Calculated properties

formula; system; theory; remark; result
α-quartz SiO2(0001) surface with 9.7 geminal OH groups per nm²; "etch step (*O)SiF3 + PF3(g) → *OPF2 + SiF4(g) (PF3 breaking the last Si-O back bond; once the site has reacted with 1 HF), computational cell spanning 1.44 nm² in the surface plane"; transition-state theory on HSE06-D3(BJ)//r²SCAN+rVV10; r2SCAN+rVV10 missed its lab check on barriers; "log10 of the rate of crossing the barrier in s⁻¹ (from the gas at 1 Torr, per free site, 25 °C) -41.6; log10 of the rate of crossing the barrier in s⁻¹ (from the gas at 1 Torr, per free site, 250 °C) -24.0; log10 of the rate of crossing the barrier in s⁻¹ (from the gas at 1 Torr, per free site, 600 °C) -14.5; log10 of the rate constant of crossing the barrier in s⁻¹ (from the adsorbed state, 25 °C) -33.3; log10 of the rate constant of crossing the barrier in s⁻¹ (from the adsorbed state, 250 °C) -14.8"
Ge(100)-(2×1) bearing one H and one SH per dimer, with the SH groups lined up along one side of the row; etch step (*Ge)2(*GeH)Ge(SH) + HF(g) → (*Ge)2GeF(SH) + *GeH2 (HF breaking the Ge-Ge dimer bond), initial geometry of the site Ge: Ge–S 2.26 Å, Ge–Ge 2.45, 2.46 and 2.50 Å, 1.28 nm² in-plane cell; transition-state theory on HSE06-D3(BJ)//r²SCAN+rVV10; r2SCAN+rVV10 missed its lab check on barriers; "log10 of the rate of crossing the barrier in s⁻¹ (from the gas at 1 Torr, per free site, 25 °C) -17.1; log10 of the rate of crossing the barrier in s⁻¹ (from the gas at 1 Torr, per free site, 250 °C) -8.4; log10 of the rate of crossing the barrier in s⁻¹ (from the gas at 1 Torr, per free site, 600 °C) -3.7; log10 of the rate constant of crossing the barrier in s⁻¹ (from the adsorbed state, 25 °C) -14.1; log10 of the rate constant of crossing the barrier in s⁻¹ (from the adsorbed state, 250 °C) -2.5; log10 of the rate constant of crossing the barrier in s⁻¹ (from the adsorbed state, 600 °C) 3.6"